| compound | system | functional | remark | result |
|---|---|---|---|---|
| transition structure for formation of WH<sub>3</sub>F<sub>3</sub> and AlH<sub>2</sub>F via gas-phase ligand exchange of WH<sub>2</sub>F<sub>4</sub> with AlH<sub>3</sub> | singlet-state reaction | ωB97X-D3(BJ) | - | imaginary frequency magnitude 352 cm-1; W–Al distance for the extra bond between the two reactants 2.76 Å; Mayer bond order of the additional W–Al bond between the two reactants 0.25; W–H distance for the extra bond between the two reactants 2.61 Å; Mayer bond order of the additional W–H bond between the two reactants 0.12; total Hirshfeld charge of the reactant 1 fragment -0.10 e |
| transition state of the gas-phase ligand exchange Ni(CH2CHCH2)Cp + BCl3 → NiCpCl + BCl2CH2CHCH2 | on the triplet potential energy surface | ωB97X-D3(BJ) | - | imaginary frequency magnitude 187 cm-1; total Hirshfeld charge of the reactant 1 fragment -0.05 e; net unpaired spin population on the atoms from the first reactant 1.93 |
| gas-phase Al(N(CH<sub>3</sub>)<sub>2</sub>)3/Si<sub>2</sub>H<sub>6</sub> silylation transition state leading to Al(N(CH<sub>3</sub>)<sub>2</sub>)2(SiH<sub>3</sub>) + SiH<sub>3</sub>N(CH<sub>3</sub>)<sub>2</sub> | singlet-state reaction | ωB97X-D3(BJ) | - | imaginary frequency magnitude 154 cm-1; Al–Si distance for the extra bond between the two reactants 2.74 Å; Mayer bond order of the additional Al–Si bond between the two reactants 0.23; total Hirshfeld charge of the reactant 1 fragment 0.09 e |
| the transition state of the gas-phase protolysis RhCl3 + HN(CH3)2 → Rh(N(CH3)2)Cl2 + HCl | triplet path | ωB97X-D3(BJ) | - | imaginary frequency magnitude 248 cm-1; total Hirshfeld charge of the reactant 1 fragment -0.15 e; net unpaired spin population on the atoms from the first reactant 1.97 |
| TS3 of aqueous W-O bond cleavage in WO<sub>2</sub>(OH)-OWO<sub>2</sub>OH (a WO<sub>3</sub> cluster model) by HF<sub>2</sub>⁻ with NH<sub>4</sub>⁺ | 3 further explicit waters, etchant at 1 mol/L, its parts already together, a path on which the metal first binds the new group; at this point: W-O breaks | B3LYP-D4/C-PCM | the vibrations don't confirm a saddle | imaginary frequency magnitude 24 cm-1 |
| the transition state of the gas-phase abstraction Sc(Me-amd)Cp2 + CH3 → Sc(CH3NC(CH3)NCH2)Cp2 + CH4 | doublet path; Me-amd: N,N'-dimethylacetamidinate | ωB97X-D3(BJ) | - | imaginary frequency magnitude 1452 cm-1; total Hirshfeld charge of the reactant 1 fragment 0.04 e; net unpaired spin population on the atoms from the first reactant 0.43 |
| saddle point for the gas-phase MoOCl<sub>3</sub>F + HF → MoOCl<sub>2</sub>F<sub>2</sub> + HCl protonolysis reaction | singlet-state reaction | ωB97X-D3(BJ) | - | imaginary frequency magnitude 490 cm-1; total Hirshfeld charge of the reactant 1 fragment 0.05 e |
| the transition state of the gas-phase insertion Sn(CH3)4 + GeH2 → Sn(GeH2CH3)(CH3)3 | singlet path | ωB97X-D3(BJ) | - | imaginary frequency magnitude 212 cm-1; total Hirshfeld charge of the reactant 1 fragment 0.12 e |